Computed values

* CmBO₃ [No. 62]: r²SCAN separation of the two highest valence bands in the VBM spin channel 0.62 eV
* Mn₃RbCs₂Cl₉ [No. 166]: r2SCAN+U+rVV10 separation of the two highest valence bands in the VBM spin channel 0.00 eV